- InAl5SbAs5 in P3m1, at 2 GPa: GGA-PBEsol median of the optical transition energies 4.004 eV
- lead niobate (PbNb2O6) in Pmma, cell parameters taken from BaNb2O6: GGA-PBEsol median of the optical transition energies 5.195 eV
- KBrI6 in R-3m: GGA-PBEsol (remark: doubtful) median of the optical transition energies 2.349 eV
- AlSCl in R3m: r2SCAN+D3(BJ) median of the optical transition energies 8.530 eV
- CaNiF6 in R-3, biaxial ε_∥ = +3.6%, (11-20) plane: r²SCAN median of the optical transition energies 5.209 eV, E_strain 4.537 meV atom⁻¹, mean biaxial stress (tension positive) 1.986 GPa
- In4S2Se3Te in Pm: mTASK median of the optical transition energies 5.171 eV
- calcium fluoride hydride (CaHF) in P4/nmm: DSH median of the optical transition energies 12.46 eV
- As4Se2S3 in C2/c: rev-vdW-DF2 median of the optical transition energies 3.082 eV
- SrSbAsO6 in P312, under +3% shear between [1-100] and [0001]: r²SCAN median of the optical transition energies 10.65 eV, E_strain 1.758 meV atom⁻¹, shear stress σ_s 1.374 GPa
- CsRbO8BrCl in R3m: SCAN median of the optical transition energies 12.34 eV
- Cu2BiSbS2F4 in Amm2: GGA-PBEsol median of the optical transition energies 4.915 eV
- In2GaAlN4 in Amm2, -1% uniaxial strain along [100]: GGA-PBEsol median of the optical transition energies 5.792 eV, E_strain 0.907 meV atom⁻¹, tension-positive uniaxial stress -2.149 GPa
- Rb2Ag2ZrSe4 in C222, at 2 GPa: LAK median of the optical transition energies 5.634 eV
- Pb3Te2Br2 in C2/m, +1.5% biaxial strain parallel to (001), zero out-of-plane strain: r²SCAN median of the optical transition energies 3.333 eV, E_strain 2.629 meV atom⁻¹, mean biaxial stress (tension positive) 0.746 GPa
- sodium aluminum double tungstate (NaAlW2O8) in P-3m1: MS0 median of the optical transition energies 8.498 eV
- orthorhombic zinc silicon nitride in Pna21: r²SCAN median of the optical transition energies 9.505 eV
- M'-LuTaO4 in P2/c: r²SCAN median of the optical transition energies 9.289 eV
- Ag2Li2TiS4 in I-42m, uniaxial strain ∥ [001]: +2%, transverse dimensions constant: r²SCAN median of the optical transition energies 4.569 eV, E_strain 1.145 meV atom⁻¹, tension-positive uniaxial stress 1.027 GPa
- ordered CdS0.8Se0.2 in I4/m, +2% [001] uniaxial strain: r²SCAN median of the optical transition energies 4.818 eV, E_strain 2.277 meV atom⁻¹, tension-positive uniaxial stress 1.877 GPa
- cobaltic chloride (CoCl3) in P-31m: rev-vdW-DF2 median of the optical transition energies 3.177 eV, relative energy E_rel (reference: C2/m structure) 4.90 meV atom⁻¹
- ZnLuAlSe4 in I-4, at 1 GPa: HSE06+BSE median of the optical transition energies 5.027 eV
- TiGeO4 in C2/m: r²SCAN median of the optical transition energies 7.427 eV
- Pb4SSe2Te in Cccm: MN12-SX median of the optical transition energies 3.245 eV
- MgCd2Zn2O5 in I-4m2, biaxial ε_∥ = +0.8%, (001) plane: r²SCAN median of the optical transition energies 6.331 eV, E_strain 0.359 meV atom⁻¹, mean biaxial stress (tension positive) 0.546 GPa
- Au2ZnSiS2Te2 in C2: GGA-PBEsol median of the optical transition energies 3.646 eV
- La3Cu3Sb4 in I-43d, biaxial ε_∥ = +0.75%, (110) plane: GGA-PBEsol median of the optical transition energies 2.067 eV, E_strain 1.348 meV atom⁻¹, mean biaxial stress (tension positive) 1.283 GPa
- CuCNTe in P63mc: HSE06+BSE median of the optical transition energies 4.555 eV
- ordered Mo0.75W0.25O3 in Cm: r2SCAN+rVV10 median of the optical transition energies 5.984 eV
- PbTiO3 in R3c: DSH median of the optical transition energies 7.783 eV
- LuSbO4 in I41/amd: SCAN median of the optical transition energies 8.803 eV
- CaSn2S3 in P-3m1, at 1.5 GPa: r²SCAN median of the optical transition energies 3.649 eV
- Ag2CdSiS2Se2 in C2, -1.6% biaxial strain in the (001) plane: GGA-PBEsol median of the optical transition energies 4.619 eV, E_strain 2.431 meV atom⁻¹, mean biaxial stress (tension positive) -0.980 GPa